Computed values

Within DFT-LDA, Mg2In3MnS8 (R-3m) (remark: doubtful) is found to have a formation energy from the elements of -0.9 eV per atom.
Ag3VO4 (I-42m) was studied in r2SCAN meta-GGA, where its formation energy from the elements equals -1.2 eV per atom.
Within r2SCAN meta-GGA, WTiSn2Se8 (C2/m) is found to have a formation energy from the elements of -0.6 eV per atom.
Within r2SCAN meta-GGA, Cs3KRb2O6 (Imm2) (remark: doubtful: it includes the strain energy of another functional's geometry) is found to have a formation energy from the elements of -1.2 eV per atom.
Within SOGGA, Fe2V2O7 (C2/c) (remark: doubtful: it includes the strain energy of another functional's geometry) is found to have a formation energy from the elements of -1.9 eV per atom.
YNi3Si2 (P6/mmm) was studied in GGA-PBEsol, where its formation energy from the elements equals -0.8 eV per atom.
Ca4N2BrI (R-3m) was studied in r2SCAN+rVV10, where its formation energy from the elements equals -1.6 eV per atom.
HfTa3V4 (P4/mmm) was studied in GGA-PBEsol, where its formation energy from the elements equals 0.1 eV per atom.